First-principles data

With HSE06, we obtain for the neutral point defect C_N in Nb2CN (space group Cmc21, #36) (32-atom simulation cell) a density of states N(E) averaged over approximately EF ± 0.4 eV of 0.449 states/eV per atom.
Calculations on the point defect I_Te (site 1 of 2) in In4BiTe3 (space group I4/mmm, #139) (1/12 substitution) with r²SCAN yield a density of states N(E) averaged over approximately EF ± 0.4 eV of 0.368 states/eV per atom.
With HSE06, we obtain for the neutral point defect V_In (site 3 of 4) in EuAg4In8 (space group C2/m, #12) (26-atom simulation cell) a density of states N(E) averaged over approximately EF ± 0.4 eV of 0.301 states/eV per atom, an electron spin polarization in an energy window around EF of 0.64 %, a total spin moment per cell of 14.23 μB and a maximum atom-resolved spin moment of 7.018 μB.
With r²SCAN, we obtain for ZrRh5Si (space group P4/mmm) a density of states N(E) averaged over approximately EF ± 0.4 eV of 0.785 states/eV per atom.
With r²SCAN+rVV10, we obtain for the point defect Fe_Au in yuanjiangite (AuSn) (1/16 substitution) a density of states N(E) averaged over approximately EF ± 0.4 eV of 0.328 states/eV per atom, an electron spin polarization in an energy window around EF of -11.49 %, a total spin moment per cell of 2.478 μB and a maximum atom-resolved spin moment of 2.793 μB.
With r²SCAN+SOC, we obtain for the neutral point defect Ta_Ga (site 1 of 2) in TaRh5Ga4 (space group P4/mmm, #123) (40-atom simulation cell) a density of states N(E) averaged over approximately EF ± 0.4 eV of 0.384 states/eV per atom.
With PBEsol, we obtain for the neutral point defect Mo_Fe in ferrous molybdate (FeMoO4) (space group F-43m, #216) (24-atom simulation cell) a density of states N(E) averaged over approximately EF ± 0.4 eV of 0.454 states/eV per atom, an electron spin polarization in an energy window around EF of -53.75 %, a total spin moment per cell of 11.84 μB and a maximum atom-resolved spin moment of 3.137 μB.
With PBEsol, we obtain for the point defect S_N (site 3 of 3) in Ti2Nb2CN3 (space group P4mm, #99) (1/12 substitution) a density of states N(E) averaged over approximately EF ± 0.4 eV of 0.442 states/eV per atom.
With PBEsol, we obtain for ordered BaNiSi0.25Ge1.75 (space group Cm, #8) a density of states N(E) averaged over approximately EF ± 0.4 eV of 0.615 states/eV per atom, a G_VRH of 37.27 GPa, a Hill-averaged Young's modulus of 95.67 GPa, a Γ-point frequency of the computational cell's topmost phonon branch of 293.8 cm⁻¹, a mixing energy relative to BaNiGe2 and BaNiSi2 in the Cmcm structure of 6.172 meV per atom and a Poisson's ratio from the Hill-averaged bulk and shear moduli of 0.284.
Calculations on Co5Ga3 (space group Cmmm, #65) with PBEsol yield a density of states N(E) averaged over approximately EF ± 0.4 eV of 0.979 states/eV per atom, an electron spin polarization in an energy window around EF of -40.44 % and a maximum atom-resolved spin moment of 1.650 μB.
With MVS, we obtain for the neutral point defect As_Bi in Sc4AsSb2Bi (space group P2/m, #10) (32-atom simulation cell) a density of states N(E) averaged over approximately EF ± 0.4 eV of 0.146 states/eV per atom.
Calculations on Al3Te4 (space group C2/m, #12) with r²SCAN+D3(BJ) yield a density of states N(E) averaged over approximately EF ± 0.4 eV of 0.200 states/eV per atom.
With HSE06, we obtain for the point defect Sb_As in BaTaRuAs2 (space group I-4m2, #119) (1/10 substitution) a density of states N(E) averaged over approximately EF ± 0.4 eV of 0.364 states/eV per atom.
Calculations on a neutral Fe-on-Mn antisite in FeMnAl2 (space group P4/mmm) (32-atom cell) with PBEsol yield a density of states N(E) averaged over approximately EF ± 0.4 eV of 0.920 states/eV per atom, an electron spin polarization in an energy window around EF of -45.24 %, a total spin moment per cell of 18.75 μB and a maximum atom-resolved spin moment of 2.228 μB.
With r²SCAN+D3(BJ), we obtain for the neutral point defect V_S (site 2 of 5) in Ti2Pt3S5Se5 (space group P3m1, #156) (45-atom simulation cell) a density of states N(E) averaged over approximately EF ± 0.4 eV of 0.294 states/eV per atom.
Calculations on Ag2In6Sn (space group Cm) with HSE06 yield a density of states N(E) averaged over approximately EF ± 0.4 eV of 0.361 states/eV per atom.
Calculations on the neutral point defect V_Si (site 6 of 8) in Si2CGe (space group Cm, #8) (48-atom simulation cell) with r²SCAN yield a density of states N(E) averaged over approximately EF ± 0.4 eV of 0.199 states/eV per atom.
With HSE12s, we obtain for the neutral point defect V_In in CaCu2In (space group Pmma, #51) (32-atom simulation cell) a density of states N(E) averaged over approximately EF ± 0.4 eV of 0.344 states/eV per atom.
Calculations on the neutral point defect Ti_Ta in TiTa2Mo5 (space group I4/mmm, #139) (32-atom simulation cell) with r²SCAN yield a density of states N(E) averaged over approximately EF ± 0.4 eV of 0.861 states/eV per atom.
Calculations on the neutral point defect V_Ir in Hf5IrNi2 (space group Fmmm, #69) (32-atom simulation cell) with PBEsol yield a density of states N(E) averaged over approximately EF ± 0.4 eV of 1.042 states/eV per atom.
Calculations on ScPdIn2 (space group C2/m, #12) with HISS yield a density of states N(E) averaged over approximately EF ± 0.4 eV of 0.447 states/eV per atom.
With OFR2, we obtain for ordered NpAs0.75P0.25 (space group Im-3m, #229) a density of states N(E) averaged over approximately EF ± 0.4 eV of 1.760 states/eV per atom, an electron spin polarization in an energy window around EF of 88.31 % and a maximum atom-resolved spin moment of 3.807 μB.
Calculations on the neutral point defect Mo_W (site 1 of 2) in NbW2MoTe8 (space group P3m1, #156) (36-atom simulation cell) with r²SCAN+rVV10 yield a density of states N(E) averaged over approximately EF ± 0.4 eV of 0.302 states/eV per atom.
With PBEsol, we obtain for the point defect Ag_Mg in BaMgZn2 (space group R-3m, #166) (dopant: Ag, 12.5%) a density of states N(E) averaged over approximately EF ± 0.4 eV of 0.707 states/eV per atom.